Calculated properties

DFT (r2SCAN) predicts that Li2VN2 in P42/nmc has a shear modulus of elasticity of 67 GPa and an elastic modulus (E) of 167 GPa.